Computed values

1. Ag(111) on ZnTiO3(10−14) (ilmenite structure): r2SCAN+rVV10 (remark: this method failed a lab check: a work of adhesion's change between two substrates) work of separation 0.780 J/m², work of adhesion (at most twice the metal's surface energy) 0.776 J/m², contact angle 112 degrees
2. Pa-3 RuSe2(100) on P63mc InN(11-20): r2SCAN+rVV10 work of separation 2.00 J/m², shortest distance across 2.31 Å, interface dipole 0.235 eV
3. zinc-blende BeTe(100) with a h-YInO3(10-10) overlayer, coincidence cell 2: r2SCAN+rVV10 work of separation 1.50 J/m², shortest distance across 1.48 Å, interface dipole -2.08 eV
4. Fm-3m Au(111) on Pnma CaH2(011): r2SCAN+rVV10 (remark: this method failed a lab check: work of separation) work of separation 1.23 J/m²